DFT results

Formula; System; Theory; Remark; Quadrupole coupling C_Q of ¹⁷O [MHz]
amorphous InGaZnO4 (a-InGaZnO4); "O atom (bonded to 1 Ga and 3 Zn; to 1 Ga and 2 Zn without the defect; 3.26 Å from the defect) at an O vacancy holding one H (charge +1; as H on metal; the missing O was bonded to 1 In, 1 Ga and 2 Zn; nearest metals Ga at 1.9 Å, Zn at 2.3 Å, Zn at 2.4 Å, In at 2.5 Å and Zn at 3.2 Å)"; LAK on r2SCAN geometries; "such values missed their lab check; a learned potential made the glass"; 2.18